DFT results

Calculations on substitutional Ag on the Ga site in CuAu-type InGaAs2 (spin magnetic moments of 1 and 0 μB in charge states -1 and -2, respectively) with DD-r2SCAN + one-dimensional multiphonon theory with HSE06 coupling (remark: other routes probably dominate; such values missed their lab check badly, and real capture can be far faster) yield an electron capture cross-section σn at 300 K via direct multiphonon emission, defect charge q = -1 before capture of 1.5e-18 cm².

With DD-r2SCAN + one-dimensional multiphonon theory with HSE06 coupling, we obtain for substitutional Al on the Hf site in o-HfO2 (space group Pca21) (spin magnetic moments of 2 and 1 μB in charge states +1 and 0, respectively) (remark: the same atoms are lower as another defect; from an extrapolated curve; near or past the s-wave limit, so it only shows fast capture; such values missed their lab check badly, and real capture can be far faster) a hole trapping cross-section at 300 K, direct multiphonon mechanism, trap charge 0 before capture of 2e-14 cm².

Calculations on substitutional Sc on the Ce site in ceria (CeO2) (spin magnetic moments of 2 and 1 μB in charge states +1 and 0, respectively) with HISS + one-dimensional multiphonon theory with HSE06 coupling (remark: the same atoms are lower as another defect; the carrier changes its orbital on the way; from an extrapolated curve; other routes probably dominate; such values missed their lab check badly, and real capture can be far faster) yield an electron capture cross-section σn at 300 K via direct multiphonon emission, defect charge q = +1 before capture of 2.7e-20 cm².

Calculations on substitutional Hg on the Ti site in antiferrodistortive SrTiO3 (μ_tot(q = +1) = 1 μB, μ_tot(q = 0) = 0 μB, q = +1 in a metastable atomic configuration) with HSE06 + one-dimensional multiphonon theory (remark: one charge is never the lowest (negative U); depends on the cell's size; may include a distortion of the host itself; other routes probably dominate; such values missed their lab check badly, and real capture can be far faster) yield an electron capture cross-section σn at 300 K via direct multiphonon emission, defect charge q = +1 before capture of 1.3e-18 cm², an electron capture cross-section σn at 150 K via direct multiphonon emission, defect charge q = +1 before capture of 3.8e-19 cm², an electron capture cross-section σn at 450 K via direct multiphonon emission, defect charge q = +1 before capture of 4.2e-18 cm², a Cn (300 K, direct multiphonon capture, defect charge q = +1 before capture) of 1.4e-11 cm³/s and a thermal activation energy of σn near 300 K, electron capture at q = +1 of 0.07 eV.

Calculations on an oxygen divacancy in α-Al2O3 (spin magnetic moments of 1 and 0 μB in charge states +1 and 0, respectively) with r2SCAN + one-dimensional multiphonon theory with HSE06 coupling (remark: other routes probably dominate; such values missed their lab check badly, and real capture can be far faster) yield a hole trapping cross-section at 300 K, direct multiphonon mechanism, trap charge 0 before capture of 3.4e-24 cm².

Calculations on a Si-on-C antisite in 3C-SiC (spin magnetic moments of 1 and 0 μB in charge states +1 and 0, respectively) with r2SCAN + one-dimensional multiphonon theory with HSE06 coupling (remark: other routes probably dominate; such values missed their lab check badly, and real capture can be far faster) yield an electron capture cross-section σn at 300 K via direct multiphonon emission, defect charge q = +1 before capture of 1.5e-22 cm².

With r2SCAN + one-dimensional multiphonon theory with HSE06 coupling, we obtain for substitutional Mo on the Al site in wurtzite AlN (spin magnetic moments of 2 and 1 μB in charge states +1 and 0, respectively) (remark: the spin is unsure; from an extrapolated curve; other routes probably dominate; depends on where the coupling is taken; such values missed their lab check badly, and real capture can be far faster) an electron capture cross-section σn at 300 K via direct multiphonon emission, defect charge q = +1 before capture of 3.6e-18 cm².

Calculations on Cu on Y's site in cubic Y2O3 (space group Ia-3) (on the Y site with 6 O neighbours at a mean 2.28 Å, net spin 2 μB at charge 0 and 1 μB at charge -1, in a metastable form at charge -1) with HSE06 + one-dimensional multiphonon theory (remark: the host also self-traps holes; other routes probably dominate; such values missed their lab check badly, and real capture can be far faster) yield a hole trapping cross-section at 300 K, direct multiphonon mechanism, trap charge -1 before capture of 2.7e-15 cm², a hole trapping cross-section at 150 K, direct multiphonon mechanism, trap charge -1 before capture of 2.3e-15 cm², a hole trapping cross-section at 450 K, direct multiphonon mechanism, trap charge -1 before capture of 3.1e-15 cm², a Cp (300 K, direct multiphonon capture, defect charge q = -1 before capture) of 1.8e-08 cm³/s and a thermal activation energy of σp near 300 K, hole capture by the defect in charge state -1 of 0.01 eV.